DFT results

| compound | symmetry | functional | plasma energy ħω_p [eV] | r.m.s. Fermi speed [×10⁵ m/s] | interconnect figure of merit ρλ [×10⁻¹⁶ Ω m²] | lowest free-carrier plasma energy [eV] | largest intraband plasma frequency [eV] | resistivity–mean free path product along the best axis [×10⁻¹⁶ Ω m²] |
|---|---|---|---|---|---|---|---|---|
| Y6Ru5In | Cmmm | r2SCAN | 3.85 | 5.59 | 19.6 | 3.47 | 4.17 | 17.0 |
| BaRh2Ga9 | P6/mmm | r2SCAN | 3.31 | 7.40 | 34.1 | 3.09 | 3.71 | 28.3 |
| La3Mg2Pt3In | Amm2 | r2SCAN | 3.24 | 3.80 | 19.1 | 2.38 | 4.15 | 12.0 |
| PdZn5 | Pmmn | r2SCAN | 8.00 | 12.2 | 9.65 | 7.53 | 8.48 | 8.87 |
| La2Ir4InSi3 | P-4m2 | r2SCAN | 3.82 | 4.34 | 15.7 | 3.03 | 4.15 | 13.7 |
| SrPtGe2 | Cmcm | r2SCAN | 4.54 | 6.40 | 16.0 | 2.53 | 5.70 | 10.3 |
| HfTiN | Cmmm | r2SCAN | 3.75 | 4.23 | 15.1 | 2.86 | 5.05 | 8.27 |
| HfZr3Bi2As2 | P3m1 | r2SCAN | 2.29 | 4.10 | 42.7 | 2.00 | 2.42 | 37.8 |
| HfAl2Si | Cmcm | r2SCAN | 4.48 | 6.80 | 17.3 | 3.42 | 5.51 | 12.0 |
| Sr6Ag3Au | P21/m | r2SCAN | 2.10 | 2.80 | 35.0 | 1.86 | 2.24 | 30.7 |
| ZrMoN2 | Pnma | r2SCAN | 2.79 | 3.34 | 23.6 | 2.51 | 3.18 | 19.9 |
| CaPd9Bi2 | P4/mmm | r2SCAN | 2.65 | 4.19 | 33.1 | 2.62 | 2.70 | 30.8 |
| Ca3Ir2Al2 | Pbcm | r2SCAN | 2.10 | 2.98 | 36.0 | 1.78 | 2.36 | 29.4 |
| MnB2 | Immm | r2SCAN | 2.10 | 2.76 | 36.6 | 1.93 | 2.40 | 31.3 |
| MgAg2 | Cmcm | r2SCAN | 8.09 | 12.2 | 9.59 | 7.87 | 8.48 | 8.91 |
| RhAuZn4 | Immm | r2SCAN | 5.11 | 7.68 | 15.3 | 4.13 | 6.48 | 9.35 |